Simulation summary

Bi diffusion along the Σ5 (310)[001] symmetric tilt grain boundary in fcc Rh was studied in RPBE (remark: the same calculation in r2SCAN missed its lab check), where its energy of the substitutional Bi above the most stable state of Bi there equals 0.00 eV, its energy of the pair of substitutional Bi and a vacancy on Rh sites above the most stable state of Bi there equals 0.43 eV and its energy of the Bi interstitial or interstitialcy above the most stable state of Bi there equals 0.87 eV.